DFT results

Crystal  System  Functional  net magnetic moment μ [Bohr magnetons per atom]
1T-VTe2  +3% biaxial strain in the (0001) plane  LDA  0.15